Computed values

Within r²SCAN, P solute at the fcc Cu Σ3 (111)[1-10] STGB (coherent twin) (solute coverage of 1.51 nm⁻²) (remark: this method missed its lab check; the solute's site lies off the boundary plane) is found to have a segregation energy from its most stable site in bulk Cu (negative if bound) (most stable site) of -0.03 eV.